- N-decorated Σ3(111)/[1-10] coherent twin GB in fcc-Rh, interstitial solute, areal density 3.2 nm⁻²: r2SCAN + Landauer transport (remark: this method missed its lab check on pure metals' clean boundaries; the solute hardly binds there; the solute's site lies off the boundary plane; may not be converged) additional specific resistance due to the solute 0.119 fΩ m², resistance–area product (RA) 0.192 fΩ m², mean probability of electron backscattering at the interface 29.9 %, Landauer conductance per unit cross-sectional area 1.551 ×10¹⁵ S/m²